First-principles data

## Ta5Fe [P4/mmm], -1.2% biaxial strain in the (100) plane
r2SCAN meta-GGA results
magnetic moment per atom: 0.10 μB/atom

## rutile VO2 [P4_2/mnm, No. 136]
DFT-LDA results
magnetic moment per atom: 0.31 μB/atom